PBEsol gives orthorhombic TaWCr2P4 (No. 38) (at 9 gigapascals) an average volume per atom of 13 A^3/atom.